## CaOBr, Cl-on-Br substitution in a sheet, 1 in 8
r2SCAN results
substitution energy: -0.49 eV

## fct PtCo, Ti-on-Pt substitution, 1 in 16
r2SCAN results
remark: doubtful
density of states within about 0.4 eV of the Fermi level: 0.843 states/eV per atom
spin polarisation near the Fermi level: -62.66 %
net spin moment of the cell: 36.18 μB
largest spin moment on one atom: 2.142 μB

## WNb (space group Amm2, orthorhombic)
r2SCAN results
volume: 16.8 Å³ per atom

## ScLaSe2(11-20) slab (space group R-3m, rhombohedral), 4.0 Å film
HSE12s results
calculated band gap: 0.00 eV

## NiCoFe3 (space group P4mm, tetragonal)
PBEsol results
transverse speed of sound in a polycrystal: 2.733 km/s
elastic Debye temperature: 409.6 K

## Al3NbTi2 (space group Cmmm, orthorhombic), neutral Al-on-Nb antisite, 36-atom cell
r2SCAN results
density of states within about 0.4 eV of the Fermi level: 0.607 states/eV per atom

## CaBaGe (space group Pnma, orthorhombic)
PET-OMAD-S (machine-learned potential) results
formation energy: -0.61 eV per atom

## Ti3Si (space group Pm-3n, cubic), Hf-on-Ti substitution, 1 in 24
rVV10 results
remark: doubtful: it includes the strain energy of another functional's geometry
substitution energy: 0.44 eV